1. CoAg3 (Cmmm): PBEsol average volume per atom 15.3 Å^3/atom